Calculations on Ga2KPt2Zn (P4/nmm) with r2SCAN+rVV10, with faces that a learned potential relaxed and DFT didn't yield a formation energy of a 5 nm nanoparticle from MLIP-relaxed slabs (no DFT relaxation) of -0.367 eV per atom.
Calculations on inverse trirutile Cr2WO6 (P42/mnm) with r2SCAN, with faces that a learned potential relaxed and DFT didn't yield a formation energy of a 5 nm nanoparticle from MLIP-relaxed slabs (no DFT relaxation) of -2.258 eV per atom.
With PBEsol, with faces that a learned potential relaxed and DFT didn't, we obtain for GeTa2O6 (C2/c) a formation energy of a 5 nm nanoparticle from MLIP-relaxed slabs (no DFT relaxation) of -2.445 eV per atom.
Calculations on Bi3Ga5O12 (Ia-3d) with r2SCAN+rVV10, with faces that a learned potential relaxed and DFT didn't yield a formation energy of a 5 nm nanoparticle from MLIP-relaxed slabs (no DFT relaxation) of -1.731 eV per atom.
Calculations on KN6W4 (P-6m2) with r2SCAN, with faces that a learned potential relaxed and DFT didn't yield a formation energy of a 5 nm nanoparticle from MLIP-relaxed slabs (no DFT relaxation) of -0.379 eV per atom.
With r2SCAN, with faces that a learned potential relaxed and DFT didn't, we obtain for gadolinia (Gd2O3) (R-3m) a formation energy of a 5 nm nanoparticle from MLIP-relaxed slabs (no DFT relaxation) of -3.506 eV per atom.
With r2SCAN, with faces that a learned potential relaxed and DFT didn't, we obtain for Fe5SbZn3 (I4/m) a formation energy of a 5 nm nanoparticle from MLIP-relaxed slabs (no DFT relaxation) of 0.243 eV per atom.
With r2SCAN, with faces that a learned potential relaxed and DFT didn't, we obtain for AlFO4Sr3 (I4/mcm) (face: (0 0 1)) a formation energy of a 5 nm nanoparticle from MLIP-relaxed slabs (no DFT relaxation) of -3.231 eV per atom.
With r2SCAN+rVV10, with faces that a learned potential relaxed and DFT didn't, we obtain for CuLiMgSe4Si (I-4) a formation energy of a 5 nm nanoparticle from MLIP-relaxed slabs (no DFT relaxation) of -0.759 eV per atom.
Calculations on AsCoV (Pnma) with r2SCAN, with faces that a learned potential relaxed and DFT didn't yield a formation energy of a 5 nm nanoparticle from MLIP-relaxed slabs (no DFT relaxation) of -0.236 eV per atom.
With r2SCAN+rVV10, with faces that a learned potential relaxed and DFT didn't, we obtain for AsB3Na (P-3m1) a formation energy of a 5 nm nanoparticle from MLIP-relaxed slabs (no DFT relaxation) of -0.064 eV per atom.
With BEEF-vdW, with faces that a learned potential relaxed and DFT didn't, we obtain for BiKO2 (C2/c) a formation energy of a 5 nm nanoparticle from MLIP-relaxed slabs (no DFT relaxation) of -1.350 eV per atom.
With r2SCAN, with faces that a learned potential relaxed and DFT didn't, we obtain for Ge3TiV4 (I4/mcm) (face: (0 0 1)) a formation energy of a 5 nm nanoparticle from MLIP-relaxed slabs (no DFT relaxation) of -0.190 eV per atom.
Calculations on GeLi2PbTe4 (I-42m) with r2SCAN+rVV10, with faces that a learned potential relaxed and DFT didn't yield a formation energy of a 5 nm nanoparticle from MLIP-relaxed slabs (no DFT relaxation) of -0.461 eV per atom.
Calculations on Ti2WZn (Fm-3m) (face: (1 0 0)) with r2SCAN, with faces that a learned potential relaxed and DFT didn't yield a formation energy of a 5 nm nanoparticle from MLIP-relaxed slabs (no DFT relaxation) of 0.224 eV per atom.
Calculations on YBe2 (P6/mmm) (face: (0 0 1)) with r2SCAN+rVV10, with faces that a learned potential relaxed and DFT didn't yield a formation energy of a 5 nm nanoparticle from MLIP-relaxed slabs (no DFT relaxation) of 0.225 eV per atom.
Calculations on O43V28 (P2) with r2SCAN, with faces that a learned potential relaxed and DFT didn't yield a formation energy of a 5 nm nanoparticle from MLIP-relaxed slabs (no DFT relaxation) of -2.522 eV per atom.
Calculations on Ge5O8 (P21/c) with r2SCAN, with faces that a learned potential relaxed and DFT didn't yield a formation energy of a 5 nm nanoparticle from MLIP-relaxed slabs (no DFT relaxation) of -1.586 eV per atom.
With r2SCAN, with faces that a learned potential relaxed and DFT didn't, we obtain for IrLi2 (P63/mmc) (face: (0 0 1)) a formation energy of a 5 nm nanoparticle from MLIP-relaxed slabs (no DFT relaxation) of -0.026 eV per atom.
Calculations on Al3AuP2Te2 (P-4m2) (face: (0 0 1)) with r2SCAN+rVV10, with faces that a learned potential relaxed and DFT didn't yield a formation energy of a 5 nm nanoparticle from MLIP-relaxed slabs (no DFT relaxation) of -0.341 eV per atom.
With PBEsol, with faces that a learned potential relaxed and DFT didn't, we obtain for LiMgCu4 (F-43m) (face: (1 0 0)) a formation energy of a 5 nm nanoparticle from MLIP-relaxed slabs (no DFT relaxation) of 0.048 eV per atom.
Calculations on Zr6GeN2Te (Pmmn) with r2SCAN, with faces that a learned potential relaxed and DFT didn't yield a formation energy of a 5 nm nanoparticle from MLIP-relaxed slabs (no DFT relaxation) of -1.009 eV per atom.
With r2SCAN+U, with faces that a learned potential relaxed and DFT didn't, we obtain for SrNiO3 (Pnma) a formation energy of a 5 nm nanoparticle from MLIP-relaxed slabs (no DFT relaxation) of -1.757 eV per atom.
With PBEsol, with faces that a learned potential relaxed and DFT didn't, we obtain for K2BeF4 (Pnma) a formation energy of a 5 nm nanoparticle from MLIP-relaxed slabs (no DFT relaxation) of -3.033 eV per atom.
Calculations on zinc tin phosphide (ZnSnP2) (P-4m2) with r2SCAN+rVV10, with faces that a learned potential relaxed and DFT didn't yield a formation energy of a 5 nm nanoparticle from MLIP-relaxed slabs (no DFT relaxation) of -0.088 eV per atom.
With r2SCAN, with faces that a learned potential relaxed and DFT didn't, we obtain for Na2Si6O13 (C2/c) a formation energy of a 5 nm nanoparticle from MLIP-relaxed slabs (no DFT relaxation) of -2.755 eV per atom.
With r2SCAN, with faces that a learned potential relaxed and DFT didn't, we obtain for Ba3Hf2KNbO10 (Amm2) a formation energy of a 5 nm nanoparticle from MLIP-relaxed slabs (no DFT relaxation) of -3.204 eV per atom.
Calculations on Ti6Sn2H (I4/mmm) (face: (1 0 0)) with r2SCAN, with faces that a learned potential relaxed and DFT didn't yield a formation energy of a 5 nm nanoparticle from MLIP-relaxed slabs (no DFT relaxation) of -0.160 eV per atom.
With r2SCAN, with faces that a learned potential relaxed and DFT didn't, we obtain for Ga6In9K2O24Tl (C2/m) a formation energy of a 5 nm nanoparticle from MLIP-relaxed slabs (no DFT relaxation) of -1.794 eV per atom.
Calculations on AsCs3Mo12O40 (I23) with r2SCAN+U, with faces that a learned potential relaxed and DFT didn't yield a formation energy of a 5 nm nanoparticle from MLIP-relaxed slabs (no DFT relaxation) of -1.939 eV per atom.
Calculations on potassium tetrasilicate (K2Si4O9) (R3m) with r2SCAN, with faces that a learned potential relaxed and DFT didn't yield a formation energy of a 5 nm nanoparticle from MLIP-relaxed slabs (no DFT relaxation) of -2.740 eV per atom.
With r2SCAN, with faces that a learned potential relaxed and DFT didn't, we obtain for neodymium tantalate (NdTaO4) (P21/c) a formation energy of a 5 nm nanoparticle from MLIP-relaxed slabs (no DFT relaxation) of -3.254 eV per atom.